DFT results

Formula	Symmetry	Case	Theory	Remark	Defect formation energy [eV]
InGaSe₂	P6̄m2	neutral Se vacancy (next to 3 In), relative to the pure elements, supercell of 32 atoms	PBE+D3(BJ)	-	2.00
MgZnSn2O6	R3	neutral Zn interstitial, 40-atom cell, from the pure elements	PBE+D3	doubtful: it includes the strain energy of another functional's geometry	2.66
GaAlP₂	Pmn2₁	neutral Ga vacancy, relative to the pure elements, supercell of 32 atoms	PET-OMat-S (machine-learned potential)	-	4.63
O3-NaCoO₂	-	neutral Co vacancy, relative to the pure elements, supercell of 28 atoms	GGA-PBEsol	-	2.70